compound, space group, case, functional, remark, specific surface energy [J/m2]
Sc₃HfC₂Sb₂, "P3m1, no. 156", "(112̄0)-oriented surface, 8.4 Å thick", r2SCAN, -, 1.51
Fr₂Ni₃Te₄, "Fmmm, no. 69", "(110)-oriented surface, 8.6 Å thick", PET-MAD-S 1.6 (machine-learned potential), -, 0.54
LaPt₂ZnSi, "P4/nmm, no. 129", "(100)-oriented surface, 8.4 Å thick", PBEsol, -, 1.24
BaCdOS, "P6₃mc, no. 186", "(112̄0)-oriented surface, 6.3 Å thick", HISS, doubtful: it includes the strain energy of another functional's geometry, 0.60
RbKPtTe₂, "Imm2, no. 44", "(100)-oriented surface, 10.0 Å thick", SevenNet-l3i5+D3(BJ) (machine-learned potential), -, 0.76
Cd₄SnS₅, "I4/mmm, no. 139", "(001)-oriented surface, 13.6 Å thick", rev-vdW-DF2, doubtful: it includes the strain energy of another functional's geometry, 0.53
Cs₂CaClI₃, "Immm, no. 71", "(010)-oriented surface, 15.1 Å thick", SevenNet-l3i5 (machine-learned potential), -, 0.08
Mg₂Pd₂In₃, "C2/m, no. 12", "(110)-oriented surface, 7.8 Å thick", HSE06, doubtful: it includes the strain energy of another functional's geometry, 0.80
BaAu, Pnma, "(100) surface, 12.4 Å film", rMS-RPBEl, doubtful: it includes the strain energy of another functional's geometry, 0.47
Mg₄Pt₂PdAg, "R3̄m, no. 166", "(112̄0)-oriented surface, 6.7 Å thick", r2SCAN, -, 1.18
Au2SnSb, R-3m, "(11-20) surface, 6.1 Å film", PBEsol, -, 0.70
SrOsO₃, "C2/m, no. 12", "(001)-oriented surface, 16.4 Å thick", r2SCAN+rVV10, -, 1.10
Rh₅Zn₄Si, "P4/mmm, no. 123", "(101)-oriented surface, 11.6 Å thick", r2SCAN, -, 2.17
La₅SiTe₄, "I4/m, no. 87", "(100)-oriented surface, 10.0 Å thick", MACE-MPA-0 (machine-learned potential), -, 0.72
CaPdCuZn, "R3m, no. 160", "(112̄0)-oriented surface, 8.5 Å thick", r2SCAN, -, 1.11
Mg₂Cd₃STe₄, "R3m, no. 160", "(112̄0)-oriented surface, 6.7 Å thick", HSE06, -, 0.28
CdZn₄Se₄Te, "I4̄m2, no. 119", "(100)-oriented surface, 4.1 Å thick", PBEsol, -, 0.31
BaCrO₄, "Cmcm, no. 63", "(001)-oriented surface, 4.0 Å thick", r2SCAN, -, 0.29
Ba₂Cu₂Cd₂S₅, "C2/m, no. 12", "(100)-oriented surface, 19.9 Å thick", r2SCAN, -, 0.53
IrPtGe₄, "I4₁/amd, no. 141", "(110)-oriented surface, 6.3 Å thick", r2SCAN, -, 1.04
1T-PdSe2, P-3m1, "(11-20) surface, 3.8 Å film", r2SCAN+rVV10, doubtful: it includes the strain energy of another functional's geometry, 0.59
RhNi₄, "I4/m, no. 87", "(101)-oriented surface, 9.0 Å thick", HSE06, doubtful: it includes the strain energy of another functional's geometry, 1.63
B20 NiSi, -, "(001)-oriented surface, 8.9 Å thick", PET-OMat-S (machine-learned potential), -, 0.85
PdZn3, I4/mmm, "(100) surface, 9.2 Å film", HSE06, doubtful: it includes the strain energy of another functional's geometry, 1.31
Pt₇AlGe₂, "I4/mmm, no. 139", "(100)-oriented surface, 6.0 Å thick", N12, doubtful: it includes the strain energy of another functional's geometry, 1.61
Ta₃W₂Mo₂, "P1̄, no. 2", "(010)-oriented surface, 17.9 Å thick", r2SCAN, doubtful: a label or description may not fit the structure that was computed, 3.45
CaMg2P2O8, P-3, "(10-11) surface, 7.7 Å film", PBEsol, -, 0.47
Ta₂Al, "I4₁/amd, no. 141", "(001)-oriented surface, 6.5 Å thick", r2SCAN+SOC, -, 2.23
BaPtZnIn, R3m, "(11-20) surface, 6.7 Å film", PBEsol, -, 0.76
NiAgCu₂, "I4/mmm, no. 139", "(100)-oriented surface, 3.7 Å thick", PET-OMat-S (machine-learned potential), -, 1.30
Pd₅Ag₂, "C2/c, no. 15", "(110)-oriented surface, 9.0 Å thick", EAM (force field), -, 1.52
KYO₂, "P6₃/mmc, no. 194", "(112̄0)-oriented surface, 5.1 Å thick", PET-OMat-S+D3(BJ) (machine-learned potential), -, 1.37